- wurtzite AlN, Ta substituting for Al (TaAl), charge -1, spin 3/2, about Cs symmetry, nucleus: N with 3 Al at 1.82 to 1.86 Å and 1 Ta at 2.08 Å, 2.08 Å from the atom with the most spin, mean of 2 alike: r²SCAN on HSE06 geometries (remark: sensitive to the k-mesh; in a test radical the isotropic part was over 25% off the all-electron value) isotropic ¹⁴N hfcc 4.67 MHz, axial part b of the ¹⁴N hyperfine interaction (A∥ = a_iso + 2b) -0.97 MHz
- c-BN, C-Mg pair (CN–MgB), charge -1, spin 1/2, about C3v symmetry, nucleus: N with 4 B at 1.55 to 1.58 Å, 2.6 Å from the atom with the most spin, mean of 6 alike: DD-PBE0 on HSE06 geometries isotropic ¹⁴N hfcc 1.06 MHz, axial part b of the ¹⁴N hyperfine interaction (A∥ = a_iso + 2b) 0.40 MHz, Voronoi spin population of the atom 0.004 electrons